Simulation summary

When CuHSe (#40) is calculated with r²SCAN, the average electron effective mass is 0.24 m_0.